formula  space group  system  functional  result
Sn₂MgSe₂Te  No. 42  -  DFT (PBEsol)  ΔEf -0.58 eV per atom
Ni₃Pd₂PtMnFe  No. 6  at 3 GPa  DFT (PBEsol)  total magnetic moment per atom 1.16 μB/atom
Ga₂In₂SbTe₃  No. 44  on the lattice of Al2In2SbTe3  DFT (PBEsol)  avg. NN distance rNN 2.908 Å; average of the 6 shortest interatomic distances from the Ga site 2.954 Å
Nb₅S₂  No. 139  -  vdW-DF-C09  ΔEf -0.72 eV per atom
AuAgLi₈Br₆  No. 71  -  PET-OMAD-S (machine-learned potential)  V/N 19.7 A^3/atom
TiLi₂Cl₆  No. 162  -  r2SCAN+D3(BJ)  ΔEf -1.99 eV per atom
Ag₂Rh₃  No. 166  -  DFT (r2SCAN)  ΔEf 0.11 eV per atom
SrCaMgPAs  Cmc21  +1.2% biaxial strain in the (100) plane  PET-OMAD-S+D3(BJ) (machine-learned potential)  strain energy 1.670 meV/atom; average in-plane stress (tensile positive) 0.903 GPa